{"compound": "amorphous Ta2O5 with 4.7 OH per nm²", "system": "tricarbonyl(cycloheptatriene)molybdenum adsorbed, 1.27 nm² cell", "method": "ωB97M-V//r2SCAN+rVV10", "remark": "not checked against measurements; one patch of a glass that a learned potential made; the slab has a lower form", "molecular adsorption energy (negative if bound) [eV]": -1.43}
{"compound": "amorphous Si3N4, surface groups: 4.3 NH2/nm² + 4.3 NH/nm²", "system": "H2O adsorbed on a full inhibitor layer of benzotriazole (bound by benzotriazole + NH2* → C6H4N3* + NH3; 3.4 per nm²), supercell area of 1.16 nm²", "method": "r2SCAN+rVV10", "remark": "this method missed its lab check on layers' densities and losses; one patch of a glass that a learned potential made; the slab has a lower form", "molecular adsorption energy (negative if bound) [eV]": -0.65}
{"compound": "bare Cu(111) surface", "system": "(cyclopentadienyl)tris(dimethylamido)hafnium adsorbed on a full inhibitor layer of 2,2,6,6-tetramethyl-3,5-heptanedione (enol) (bound by Hthd → C11H19O2* + ½ H2; 1.3 per nm²), less one molecule per cell,, supercell area of 1.48 nm²", "method": "optB88-vdW//r2SCAN+rVV10", "remark": "not checked against measurements", "molecular adsorption energy (negative if bound) [eV]": -1.58}
{"compound": "amorphous SiO2 surface with an OH density of 4.1 nm⁻²", "system": "RuO4 adsorbed on a full inhibitor layer of (dimethylamino)trimethylsilane (bound by SiMe3(NMe2) + H* → SiC3H9* + C2H7N; 2.8 per nm²), less one molecule per cell,, supercell area of 1.45 nm²", "method": "r2SCAN+rVV10", "remark": "not checked against measurements; one patch of a glass that a learned potential made; the slab has a lower form", "molecular adsorption energy (negative if bound) [eV]": -0.49}
{"compound": "amorphous Al2O3 surface with an OH density of 7.2 nm⁻²", "system": "tricarbonyl(trimethylenemethane)ruthenium adsorbed on a full inhibitor layer of butylphosphonic acid (bound by BuPO3H2 + OH* → PC4H10O3* + H2O; 5.4 per nm²), supercell area of 1.11 nm²", "method": "HSE06-D3(BJ)//r2SCAN+rVV10", "remark": "not checked against measurements; one patch of a glass that a learned potential made; the reference layer relaxed to a lower form; the slab has a lower form", "molecular adsorption energy (negative if bound) [eV]": -0.53}
{"compound": "bare W(110)", "system": "dichlorobis(cyclopentadienyl)hafnium adsorbed, 1.13 nm² cell", "method": "RPBE//r2SCAN+rVV10", "remark": "not checked against measurements; the adsorbed molecule has a nearly broken bond", "molecular adsorption energy (negative if bound) [eV]": 0.66}
{"compound": "amorphous HfO2 surface with an OH density of 6.7 nm⁻²", "system": "MoO2Cl2 adsorbed on a full inhibitor layer of acetylacetone (enol) (bound by Hacac + OH* → C5H7O2* + H2O; 3.3 per nm²), less one molecule per cell,, supercell area of 1.19 nm²", "method": "r2SCAN+rVV10", "remark": "not checked against measurements; includes a rearrangement of the surface; one patch of a glass that a learned potential made", "molecular adsorption energy (negative if bound) [eV]": -1.27}
{"compound": "hydroxylated monoclinic ZrO2 (-111) surface with a bridging OH density of 4.5 nm⁻²", "system": "MoCl5 adsorbed on a full inhibitor layer of trimethoxy(propyl)silane (bound by Si(nPr)(OMe)3 + H* → SiC5H13O2* + CH4O; 2.3 per nm²), supercell area of 1.33 nm²", "method": "HSE06-D3(BJ)//r2SCAN+rVV10", "remark": "not checked against measurements; includes a rearrangement of the surface", "molecular adsorption energy (negative if bound) [eV]": -0.66}
{"compound": "Si(100)-(2×1) with two H per dimer, one on each dimer atom", "system": "Si2Cl6 adsorbed, supercell area of 1.18 nm²", "method": "ωB97M-V//r2SCAN+rVV10", "remark": "not checked against measurements", "molecular adsorption energy (negative if bound) [eV]": -0.64}
{"compound": "bare Mo(110) surface", "system": "bis(tert-butylimido)bis(dimethylamido)molybdenum adsorbed on a full inhibitor layer of butylphosphonic acid (bound by BuPO3H2 → PC4H10O3* + ½ H2; 5.9 per nm²), less one molecule per cell,, supercell area of 1.54 nm²", "method": "r2SCAN+rVV10", "remark": "not checked against measurements; the reference layer relaxed to a lower form", "molecular adsorption energy (negative if bound) [eV]": -0.68}
{"compound": "bare Ru(0001) surface", "system": "tricarbonyl(trimethylenemethane)ruthenium adsorbed on a full inhibitor layer of methanesulfonic acid (bound by MeSO3H → CH3SO3* + ½ H2; 5.7 per nm²), less one molecule per cell,, supercell area of 1.57 nm²", "method": "optB88-vdW//r2SCAN+rVV10", "remark": "not checked against measurements", "molecular adsorption energy (negative if bound) [eV]": -0.79}
{"compound": "bare Pt(111) surface", "system": "MoF6 adsorbed, supercell area of 1.07 nm²", "method": "r2SCAN+rVV10", "remark": "a structure isn't fully relaxed; its electronic state is in doubt", "molecular adsorption energy (negative if bound) [eV]": -0.64}
{"compound": "W native oxide, modeled as a-WO3 with 4.1 OH/nm²", "system": "bis(tert-butylimido)bis(dimethylamido)molybdenum adsorbed, supercell area of 1.46 nm²", "method": "rev-vdW-DF2//r2SCAN+rVV10", "remark": "not checked against measurements; one patch of a glass that a learned potential made", "molecular adsorption energy (negative if bound) [eV]": -1.18}
{"compound": "bare TiN(100)", "system": "bis(ethylbenzene)molybdenum adsorbed on a full inhibitor layer of butanal (bound by butanal → C4H7O* + ½ H2; 5.6 per nm²), 1.78 nm² cell", "method": "rev-vdW-DF2//r2SCAN+rVV10", "remark": "not checked against measurements; its electronic state is in doubt", "molecular adsorption energy (negative if bound) [eV]": -0.58}